First-principles data

The neutral point defect Va_Si in gamma-pentaniobium trisilicide (simulation box of 32 atoms) was studied in DFT (PBE), where its mean outward shift of the defect site's first shell of neighbours equals 0.007 Å and its largest shift of a host atom equals 0.270 Å. Sr substituting for Ba in trigonal BaSi2 [P-3m1] (1 in 9) was studied in DFT (PBEsol), where its density of states within about 0.4 eV of the Fermi level equals 0.337 states/eV per atom. Within DFT (PBE), HfZrTi4N6 [Pm] (remark: doubtful: it includes the strain energy of another functional's geometry) is found to have an energy of mixing from ZrTi2N3 and HfTi2N3 in the P2/m structure of -1.070 meV/atom. SnSb2Te4 [R-3m] was studied in DFT (LDA) (remark: doubtful: the gap is so narrow that the bands may be crossed or inverted), where its computed band gap equals 0.0 eV. Within DFT (r2SCAN), Nb7MoN8 [Pmm2] is found to have a density of states within about 0.4 eV of the Fermi level of 0.180 states/eV per atom. Neutral antisite vanadium on the zirconium sublattice in C15 ZrV2 [Fd-3m] (24-site supercell, μ_V at the V-rich limit) was studied in DFT (PBEsol), where its formation energy equals 0.6 eV. PdCu2O4 [C2/c] was studied in DFT (PBEsol), where its lattice constant a equals 7.536 Å, its lattice constant b equals 10.09 Å and its lattice constant c equals 5.331 Å. Within DFT (r2SCAN), the neutral point defect Va_K in elpasolite (dipotassium sodium aluminum hexafluoride) (simulation box of 40 atoms) is found to have a net spin moment of the cell of 1 μB and a largest spin moment on one atom of 0.040 μB.